First-principles data

r2SCAN+rVV10 with PBEsol's Born charges and ε∞ predicts that (Sc, Nb) co-doped CaTiO₃ perovskite (1 Sc and 1 Nb on Ti sites per 8 f.u.) (lowest-energy configuration found, zero stress, space group P1, pseudocubic axes a ≤ b ≤ c, single-domain response at 0 K and constant strain) (remark: this method missed its lab check; a very soft mode makes the permittivity uncertain along one axis; the cell is polar, so this may be a frozen ferroelectric's response; r2SCAN+rVV10 overestimates undoped CaTiO3's permittivity) has a mean static dielectric constant ε0 of 255, a static εr (E ∥ a) of 321, a static permittivity εb of 320 and a static dielectric constant along c of 122.
r²SCAN predicts that a Ga atom (bonded to 4 O; 3.11 Å from the defect) at an O vacancy (charge +2; the missing O was bonded to 2 Ga and 1 Zn; nearest metals Ga at 2.3 Å, Zn at 2.4 Å, Ga at 2.4 Å, Ga at 3.1 Å and In at 3.5 Å) in amorphous InGaZnO₄ (a-InGaZnO₄) (remark: such values missed their lab check; a learned potential made the glass; the sign means little, as η is near 1) has a ⁷¹Ga quadrupole coupling constant (C_Q) of -15.2 MHz and an EFG tensor asymmetry of 0.95.
RPBE//r2SCAN+rVV10 predicts that an inhibitor layer of butylsilane (bound by SiH3(nBu) → SiC4H11* + ½ H2) on bare Cu(111) (1.48 nm² cell) (remark: r2SCAN+rVV10 missed its lab check on layers' densities and losses) has a reaction energy per molecule for raising the grafting density from 4 to 4.7 nm⁻² of -0.22 eV and a reaction energy per molecule for raising the grafting density from 4.7 to 5.4 nm⁻² of 1.60 eV.
r2SCAN on HSE06 geometries predicts that Ge on N's site in β-Si3N4 (P63/m) (charge -2, spin 1/2, on the N site with 3 Si at a mean 1.74 Å, about Cs symmetry, nucleus: Si with 3 N at 1.77 to 1.83 Å and 1 Ge at 2.19 Å, with the most spin) (remark: this charge is never the stable one) has a net spin within the atom's Voronoi cell of 0.315 electrons.
GGA-PBEsol gives the band of the antisymmetric Si-H stretch of SiH3 bonded to Ge (2 modes per cell) at the reacting site after the step SiH4(g) → SiH3* + H* (at the two atoms of one dimer (bare Ge and bare Ge)) on otherwise H-covered Si(001)-2×1 (2.4 nm² cell) (remark: not checked against measurements; the product may have lower forms) an infrared intensity per cell for polarization perpendicular to the surface of 8.4 km/mol.
GGA-PBEsol gives wurtzite-structure AlN containing 4.17 at.% calcium and 4.17 at.% zirconium relative to total cations (σ = 0, Al₄₄Ca₂Zr₂N₄₈ SQS (one configuration), lowest path found for P reversal of 48 f.u., no constraint on the path) (remark: not checked against measurements) a polarization reversal barrier of 79.9 meV per formula unit.
RPBE ΔSCF on r2SCAN+rVV10 geometries predicts that a surface Ir atom (bonded to 9 Ir, and to O of the adsorbate; 1.2 Å below the adsorbate-free surface's top heavy atom) beside adsorbed atomic O on Ir(111), with a quarter layer of O in fcc hollows (2×2) (coverage 0.98 per nm²) has an Ir 4f7/2 binding energy (referenced to the Fermi level, calibrated to one measured line) of 60.49 eV and an Ir 4f7/2 binding energy shift relative to the substrate peak of -0.32 eV.
RPBE//r2SCAN+rVV10 gives the etch step (*O)3SiBr + HF(g) → (*O)3SiF + HBr(g) (HF replacing Br) on α-cristobalite SiO₂(101) surface with 4.9 single silanols/nm² (cell area 1.63 nm²) (remark: not checked against measurements) a ΔE_ads prior to reaction (< 0 when bound) of -0.26 eV, a ΔE (separated reactants → separated products) of -0.65 eV, a reaction energy from separated reactants to adsorbed products of -0.70 eV and a desorption energy of the gas-phase product of 0.04 eV.
r²SCAN predicts that Ge (Fd-3m) doped with 1.56 at.% substitutional Tl (6.8×10²⁰ cm⁻³) (periodic array of neutral dopants, at the undoped r2SCAN lattice, conduction band edge taken at L) (remark: not checked against measurements) has a spin-orbit correction to the Fermi level's depth below the valence band maximum of the undoped host with rigid bands at the same hole density of 0.091 eV.
RPBE gives a single Ru adatom at a close-packed step of Rh(100) (remark: the same calculation in r2SCAN+rVV10 missed its lab check on metal adatoms; functionals disagree on its spin) an E_ads at the step foot (vs. free atom, negative = bound) of -5.139 eV.
HSE06 predicts that Re on Hf's site in monoclinic HfO2 (P21/c) (net spin 2 μB at charge -1 and 3 μB at charge -2) (remark: a lower electronic state was found; one charge is never the lowest (negative U); the spin is unsure; from an extrapolated curve; such values missed their lab check) has a lattice relaxation energy in charge state -2, starting from the relaxed structure of charge state -1 of 3.03 eV.
B2GP-PLYP-D3(BJ)//ωB97X-D3(BJ) gives the gas-phase reaction e + Si(SiH₃)Cl₂ → Si(SiH₃)Cl + Cl⁺ + 2e (remark: not checked against measurements) a thermochemical threshold at 0 K of 16.47 eV.